| compound | case | functional | remark | transition-state energy referenced to the reactants at infinite separation [eV] | inhibitor-induced shift in transition-state energy (inhibited minus uninhibited surface, each at its best site) [eV] |
|---|---|---|---|---|---|
| clean Ru(0001) | reaction RuO4 → RuO3* + O* at a full inhibitor layer of 1,2,4-triazole (bound by triazole → C2H3N3*; 3.8 per nm²), less one molecule per cell,, simulation cell cross-section 1.57 nm² | rev-vdW-DF2//r2SCAN+rVV10 | not checked against measurements; from a constrained structure, not a true saddle | -4.35 | 0.19 |